Calculated properties

Si in Fd-3m, Cl_i at the undissociated 60° dislocation core, Burgers vector 1/2⟨110⟩, line along ⟨110⟩, glide plane (111), core structure: glide set, with a 5/7 ring and its core atoms paired along the line, one defect per 15.4 Å of line by r²SCAN → distance from Cl to its nearest atom (in the bulk, charge +1) 2.14 Å, Löwdin charge of Cl (in the bulk, charge +1) 0.00 e
N-vacancy defect near the interface of an amorphous Al₂O₃ film on amorphous Si₃N₄, 3.1 Å into a-Si₃N₄ from interface 2, 3 Si neighbors, EF = E_VBM(a-Si₃N₄), N₂ molecule reference by HSE06 (remark: one site in one model; not converged with the cell's size; not checked against measurements) → formation energy (charge +1) 0.95 eV